| Compound | Symmetry | System | Functional | Remark | Result |
|---|---|---|---|---|---|
| cubic AlMoNiW | F-43m, No. 216 | - | MACE-MPA-0 (machine-learned potential) | without LO-TO splitting | highest optical phonon frequency at Γ 238 1/cm |
| orthorhombic RuV4W | Cmmm, No. 65 | - | PET-MAD-S 1.6 (machine-learned potential) | - | G_VRH 69.77 GPa; Hill-averaged Young's modulus 185.3 GPa; ν_H 0.328; longitudinal sound speed in the polycrystalline material 5.267 km/s; transverse acoustic velocity v_T in polycrystalline form 2.664 km/s; Debye temperature from elastic wave velocities 371.1 K |
| rhombohedral ordered Si0.25Ge0.75 | R3m, No. 160 | +3% isotropic strain within the (0001) plane | r²SCAN | - | a-axis lattice constant 4.085 Å; lattice constant c 38.49 Å; D_calc 4.406 g cm⁻³; mean nearest-neighbour distance 2.435 Å; minimum first-shell distance around Ge 2.403 Å; longest Ge–X distance (X = first-shell neighbor) 2.490 Å |
| Ba2SrB2O6 | R-3m | - | PBEsol | - | G_VRH 33.64 GPa; Hill-averaged Young's modulus 88.91 GPa; elastic stiffness constant C11 172.0 GPa; elastic stiffness constant C12 83.33 GPa; elastic stiffness constant C13 52.29 GPa |
| Mo2IrZn | P4/mmm | - | HSE06 | - | minimum optical phonon frequency ω_min at the Γ point (imaginary modes negative) 38.29 1/cm |
| monoclinic Ga2InP2Sb | Cm, No. 8 | - | PBEsol | doubtful: it relaxed to a cell whose proportions differ from the given one's by over 8% | average volume per atom 24.3 Å3/atom |
| monoclinic CdK2Te4Th | P2/m, No. 10 | - | RS-DDH | - | theoretical band gap E_g 1.76 eV |
| tetragonal ordered Mg0.5Cd0.25Hg0.25Te | I-4, No. 82 | - | HSE06 | - | bulk modulus B_0 38 GPa |
| trigonal C4GeMoW2 | P3m1, No. 156 | -1% isotropic strain within the (11-20) plane | LDA | - | theoretical band gap E_g 0.00 eV |
| tetragonal AgGaPd2 | I4/mmm, No. 139 | - | PET-OMat-S (machine-learned potential) | - | G_VRH 19.77 GPa; Hill-averaged Young's modulus 56.54 GPa; elastic stiffness constant C11 142.7 GPa; elastic stiffness constant C12 138.7 GPa; elastic stiffness constant C13 121.9 GPa; elastic stiffness constant C33 159.0 GPa |
| triclinic As7P5Ru3 | P1, No. 1 | +1% [010] uniaxial strain | PET-MAD-S 1.6 (machine-learned potential) | - | average volume per atom 17.8 Å3/atom |
| orthorhombic BiCa4NTe | Cmcm, No. 63 | - | LDA | - | average volume per atom 25.0 Å3/atom |
| cubic MnMo2Re | F-43m, No. 216 | - | PBEsol | not the ground state | N(E) within ~0.2 eV of E_F 1.046 states/eV per atom; mean magnitude of the group velocity on the Fermi surface 2.371 10⁵ m/s; spin polarization P close to the Fermi level 52.28 %; G_VRH 92.82 GPa; Hill-averaged Young's modulus 249.6 GPa; elastic stiffness constant C11 355.1 GPa |
| cubic CoHfRuSc | F-43m, No. 216 | - | PBEsol | - | elastic stiffness constant C44 71.02 GPa; unscreened plasma energy averaged over polarisation directions 3.701 eV; direction-averaged ρλ 18.29 10⁻¹⁶ Ω m²; ν_H 0.300; longitudinal sound speed in the polycrystalline material 5.216 km/s; transverse acoustic velocity v_T in polycrystalline form 2.790 km/s |
| cubic HfIrRuTl | F-43m, No. 216 | - | PBEsol | - | formation energy -0.29 eV per atom |
| CoCu2In2 | P3m1 | - | PBEsol | - | D_calc 8.697 g cm⁻³; mean nearest-neighbour distance 2.514 Å; a-axis lattice constant 4.137 Å; lattice constant c 5.353 Å; mean radius of the first coordination shell around the copper site 2.652 Å |
| cubic Ba2O6PbZr | Fm-3m, No. 225 | uniaxial ε_[111] = +1%, ε_⊥ = 0 | r²SCAN | - | energy relative to the unstrained structure 1.164 meV/atom; uniaxial stress (tension positive) 2.416 GPa |
| tetragonal Ge2Rh4Zn | P4/mmm, No. 123 | - | PBEsol | - | N(E) within ~0.2 eV of E_F 0.322 states/eV per atom; G_VRH 87.53 GPa; Hill-averaged Young's modulus 230.7 GPa; elastic stiffness constant C11 329.9 GPa; elastic stiffness constant C12 150.0 GPa; elastic stiffness constant C13 146.2 GPa |
| monoclinic FeSe2TaTe | Pm, No. 6 | - | rVV10 | not the ground state | total magnetic moment per atom 0.35 μB per atom |
| monoclinic F8MgY2 | C2/m, No. 12 | +1.5% [010] uniaxial strain | r²SCAN | - | longest Mg–X distance (X = first-shell neighbor) 2.015 Å; average lateral strain -0.304 % |
| Al4S2Te3Se | P1 | - | r²SCAN | - | D_calc 3.709 g cm⁻³; mean nearest-neighbour distance 2.354 Å; a-axis lattice constant 6.875 Å; b lattice parameter 6.999 Å; lattice constant c 7.137 Å; Se–neighbour distance averaged over the 3 closest atoms 2.463 Å |
| CdZn3Se4 | R3m | -2.4% biaxial strain in the (11-20) plane | PBEsol | - | average volume per atom 23.1 Å3/atom |
| rhombohedral BrHISc | R3m, No. 160 | - | rVV10 | - | theoretical band gap E_g 2.11 eV |
| BaAu2ZnGa | I-4m2 | - | vdW-DF-cx | - | average volume per atom 22.3 Å3/atom |